In-Ga-O in the amorphous phase (In:Ga at. ratio 1:5), O atom (bonded to 1 In and 2 Ga; 3.53 Å from the defect) at interstitial H (charge -1; as a hydroxyl; nearest metals Ga at 2.2 Å, In at 2.6 Å, Ga at 2.8 Å, Ga at 2.8 Å and Ga at 3.1 Å) by r²SCAN (remark: not checked against measurements; a learned potential made the glass; metals trap two of the electrons, and in HSE06 such forms are almost never as stable as charge +1; includes a lasting rearrangement of the glass; without the cell's charged background, about 0.2 eV higher per unit of positive charge; with the core hole its sign may differ) -> initial-state ΔBE(O 1s) vs. the O mean in the defect-free film -1.13 eV, initial-state contribution to the O 1s binding energy shift, referenced to the same atom with no defect present -1.12 eV
Al5O12Y3 garnet, Ba on the Al site (Ba_Al), Wyckoff 24d, CN = 4 (O), d_avg = 1.77 Å by r²SCAN -> number of unpaired electrons per defect of charge +1 0.0
HfO2 (Pca21), F on O's site next to F on O's site, charge -1, spin 1/2, on the O site with 3 Hf at a mean 2.10 Å and the O site with 4 Hf at a mean 2.18 Å, about C1 symmetry, nucleus: Hf with 5 O at 2.10 to 2.21 Å and 2 F at 2.12 to 2.20 Å, 3.44 Å from the atom with the most spin by DD-PBE0 on HSE06 geometries (remark: hardly checked against measurements for such a metal; this charge is never the stable one; the electron may be partly the host's own; the orbital term is left out, and may be large; the isotropic part lacks core polarization) -> ¹⁷⁷Hf isotropic hyperfine parameter a_iso 45.4 MHz, dipolar ¹⁷⁷Hf hyperfine coupling constant T (A∥ = a_iso + 2T) -4.59 MHz
SiO2 (amorphous, 4.1 surface F per nm²), N atom (bonded to H, C and N) of intact adsorbed 1,2,4-triazole, adsorbed at a surface density of 0.69 × 10¹⁴ per cm² by HSE06 ΔSCF on r2SCAN+rVV10 geometries (remark: not checked against measurements; one small patch, and a learned potential made the glass; the surface is metastable, as it has a lower form) -> core-level N 1s binding-energy shift (relative to N bonded to H, C and N in gaseous triazole) 0.88 eV